EAM (force field) run on Al1 Au6 Mo1 in P4/mmm, tetragonal (remark: not the ground state) finished: elastic constant C44 = 40.28 GPa, Poisson's ratio (Hill average) = 0.417, longitudinal speed of sound in a polycrystal = 3.327 km/s, transverse speed of sound in a polycrystal = 1.255 km/s, elastic Debye temperature = 164.5 K
PET-OMAD-S (machine-learned potential) run on CdScAu2Si2 in P-6m2 finished: elastic constant C44 = 37.93 GPa, Poisson's ratio (Hill average) = 0.318, longitudinal speed of sound in a polycrystal = 4.170 km/s, transverse speed of sound in a polycrystal = 2.156 km/s, elastic Debye temperature = 276.5 K
PET-OMat-S (machine-learned potential) run on B8 Mg1 Ta3 in P6/mmm, hexagonal finished: elastic constant C44 = 136.5 GPa, Poisson's ratio (Hill average) = 0.211, longitudinal speed of sound in a polycrystal = 6.983 km/s, transverse speed of sound in a polycrystal = 4.225 km/s, elastic Debye temperature = 660.5 K
PET-OMAD-S (machine-learned potential) run on Nb5 Sn2 W1 in P-4m2, tetragonal finished: elastic constant C44 = 50.12 GPa, Poisson's ratio (Hill average) = 0.338, longitudinal speed of sound in a polycrystal = 4.939 km/s, transverse speed of sound in a polycrystal = 2.446 km/s, elastic Debye temperature = 312.7 K
PBEsol run on Cd3 Hg2 S1 Te4 in R3m, rhombohedral finished: elastic constant C44 = 12.12 GPa, Poisson's ratio (Hill average) = 0.355, longitudinal speed of sound in a polycrystal = 3.078 km/s, transverse speed of sound in a polycrystal = 1.459 km/s, elastic Debye temperature = 153.4 K
MACE-MPA-0 (machine-learned potential) run on Mn2Hg2SeTe3 in P3m1 (remark: not the ground state) finished: elastic constant C44 = 11.40 GPa, Poisson's ratio (Hill average) = 0.355, longitudinal speed of sound in a polycrystal = 3.065 km/s, transverse speed of sound in a polycrystal = 1.453 km/s, elastic Debye temperature = 150.6 K
PBEsol run on Cu1 Ga1 Sn1 Te4 in I-4, tetragonal finished: elastic constant C44 = 21.67 GPa, Poisson's ratio (Hill average) = 0.253, longitudinal speed of sound in a polycrystal = 3.040 km/s, transverse speed of sound in a polycrystal = 1.749 km/s, elastic Debye temperature = 186.0 K
PBEsol run on ScAgCuSn in F-43m finished: elastic constant C44 = 53.56 GPa, Poisson's ratio (Hill average) = 0.383
PBEsol run on CdHg2S3 in I-4m2 finished: elastic constant C44 = 24.80 GPa, Poisson's ratio (Hill average) = 0.377, longitudinal speed of sound in a polycrystal = 3.512 km/s, transverse speed of sound in a polycrystal = 1.563 km/s, elastic Debye temperature = 178.9 K
SevenNet-0 (machine-learned potential) run on Hf1 O6 Pb2 Zr1 in R3m, rhombohedral finished: elastic constant C44 = 38.38 GPa, Poisson's ratio (Hill average) = 0.315, longitudinal speed of sound in a polycrystal = 4.675 km/s, transverse speed of sound in a polycrystal = 2.431 km/s, elastic Debye temperature = 328.7 K
PBEsol run on InGaSe3 in P63/mmc finished: elastic constant C44 = 26.08 GPa, Poisson's ratio (Hill average) = 0.377
PET-OMAD-S (machine-learned potential) run on hafnium(III) nitride in P63/mmc, hexagonal finished: elastic constant C44 = 139.2 GPa, Poisson's ratio (Hill average) = 0.245, longitudinal speed of sound in a polycrystal = 5.663 km/s, transverse speed of sound in a polycrystal = 3.291 km/s, elastic Debye temperature = 483.9 K; vs observed: HfN (B1, Fm-3m): Debye temperature 421 K (calorimetric, computed per mole of metal atoms, not per mole of all atoms, low-temperature specific heat); HfN (cubic, Fm-3m): Poisson's ratio 0.25
PET-OMat-S (machine-learned potential) run on Al1 La1 Ni1 Pt1 in R3m, rhombohedral finished: elastic constant C44 = 20.70 GPa, Poisson's ratio (Hill average) = 0.340, longitudinal speed of sound in a polycrystal = 3.832 km/s, transverse speed of sound in a polycrystal = 1.889 km/s, elastic Debye temperature = 232.3 K
PET-MAD-S 1.6 (machine-learned potential) run on In1 Sr4 Zn1 in P4/mmm, tetragonal finished: elastic constant C44 = 13.38 GPa, Poisson's ratio (Hill average) = 0.196, longitudinal speed of sound in a polycrystal = 3.086 km/s, transverse speed of sound in a polycrystal = 1.899 km/s, elastic Debye temperature = 183.4 K
PET-OMat-S (machine-learned potential) run on Zn3SeTe2 in P3m1 finished: elastic constant C44 = 19.08 GPa, Poisson's ratio (Hill average) = 0.289, longitudinal speed of sound in a polycrystal = 3.729 km/s, transverse speed of sound in a polycrystal = 2.032 km/s, elastic Debye temperature = 223.3 K
MACE-MPA-0 (machine-learned potential) run on Hf1 Pt1 Rh2 in P4/mmm, tetragonal finished: elastic constant C44 = 147.9 GPa, Poisson's ratio (Hill average) = 0.285, longitudinal speed of sound in a polycrystal = 4.938 km/s, transverse speed of sound in a polycrystal = 2.709 km/s, elastic Debye temperature = 358.6 K
PET-OMat-S (machine-learned potential) run on Cu1 Hf1 Pd2 in I4/mmm, tetragonal finished: elastic constant C44 = 84.10 GPa, Poisson's ratio (Hill average) = 0.323, longitudinal speed of sound in a polycrystal = 4.530 km/s, transverse speed of sound in a polycrystal = 2.316 km/s, elastic Debye temperature = 309.6 K
HSE06 run on Al1 Cu1 Sn1 in F-43m, cubic finished: elastic constant C44 = 35.46 GPa, Poisson's ratio (Hill average) = 0.325, longitudinal speed of sound in a polycrystal = 4.447 km/s, transverse speed of sound in a polycrystal = 2.265 km/s, elastic Debye temperature = 284.2 K
MACE-MPA-0 (machine-learned potential) run on Al4 In1 N5 in I-4m2, tetragonal finished: elastic constant C44 = 129.0 GPa, Poisson's ratio (Hill average) = 0.283, Vickers hardness (empirical estimate) = 14.40 GPa, longitudinal speed of sound in a polycrystal = 8.655 km/s, transverse speed of sound in a polycrystal = 4.761 km/s, elastic Debye temperature = 698.8 K
PET-OMat-S (machine-learned potential) run on In1 Pt1 Rh1 Sc1 in I-4m2, tetragonal finished: elastic constant C44 = 79.31 GPa, Poisson's ratio (Hill average) = 0.312, longitudinal speed of sound in a polycrystal = 4.566 km/s, transverse speed of sound in a polycrystal = 2.385 km/s, elastic Debye temperature = 307.4 K
PET-OMat-S+D3(BJ) (machine-learned potential) run on Bi1 Cu1 O2 in P63/mmc, hexagonal finished: elastic constant C44 = 7.38 GPa, Poisson's ratio (Hill average) = 0.416, longitudinal speed of sound in a polycrystal = 4.247 km/s, transverse speed of sound in a polycrystal = 1.614 km/s, elastic Debye temperature = 211.0 K
PET-OMat-S (machine-learned potential) run on Rh2CuAl9 in P-3m1 finished: elastic constant C44 = 42.87 GPa, Poisson's ratio (Hill average) = 0.356, longitudinal speed of sound in a polycrystal = 5.801 km/s, transverse speed of sound in a polycrystal = 2.745 km/s, elastic Debye temperature = 375.5 K
PET-MAD-S 1.6 (machine-learned potential) run on Li5 Pd1 in P-62m, hexagonal finished: elastic constant C44 = 12.74 GPa, Poisson's ratio (Hill average) = 0.314, longitudinal speed of sound in a polycrystal = 4.341 km/s, transverse speed of sound in a polycrystal = 2.261 km/s, elastic Debye temperature = 299.1 K
HSE06 run on Co1 Hf1 Ru1 Si1 in F-43m, cubic finished: elastic constant C44 = 94.40 GPa, largest spin moment on one atom = 1.475 μB, Poisson's ratio (Hill average) = 0.322, longitudinal speed of sound in a polycrystal = 5.391 km/s, transverse speed of sound in a polycrystal = 2.765 km/s, elastic Debye temperature = 382.1 K